Calculated properties

Crystal & Case & Theory & Remark & Result \\
\hline
MoOI2 adsorbed on Mo(110) already carrying 10.7 O adatoms per square nanometre & simulation cell of 1.12 nm² in the surface plane & rev-vdW-DF2 & the layer rearranges into a higher form than its reference, and a lower one may exist; an adsorbed state may be short-lived; the layer has a lower arrangement that the search missed & shortest bond from adsorbate Mo to surface Mo 2.59 Å; shortest bond from adsorbate I to surface Mo 2.96 Å; shortest bond from adsorbate O to surface Mo 2.08 Å; longest Mo-I bond length within the adsorbate 2.68 Å; Mo-O bond length within the adsorbate 1.97 Å \\
Mo(HF)NF(ads) on β-Mo2N(001) (Mo/N-term.) & - & rev-vdW-DF2 & some starts fell apart, so it may be short-lived & shortest bond from adsorbate Mo to surface Mo 2.46 Å; shortest bond from adsorbate F to surface Mo 2.17 Å; shortest bond from adsorbate N to surface Mo 2.08 Å; longest Mo-F bond length within the adsorbate 2.30 Å; F-H bond length within the adsorbate 1.01 Å; Mo-N bond length within the adsorbate 1.80 Å \\